amorphous InGaZnO4 (cooled at 3 K/ps), In atom (neighbours O at 2.05, 2.07, 2.18, 2.29 and 2.31 Å; nearest metal Ga at 3.11 Å; 2.08 Å from the defect) at an O vacancy holding one H (charge 0; as H on metal; the missing O was bonded to 1 In, 1 Ga and 2 Zn; nearest metals Ga at 2.0 Å, In at 2.1 Å, Zn at 2.1 Å, Ga at 2.9 Å and Zn at 3.3 Å) by LAK on r²SCAN geometries (remark: not checked against measurements; a learned potential made the glass; the isotropic part lacks core polarization; this form is never the stable one in HSE06) -> isotropic ¹¹⁵In hyperfine coupling 601 MHz, principal ¹¹⁵In hyperfine value (smallest in size) 555 MHz, principal ¹¹⁵In hyperfine value (middle in size) 560 MHz, principal ¹¹⁵In hyperfine value (largest in size) 687 MHz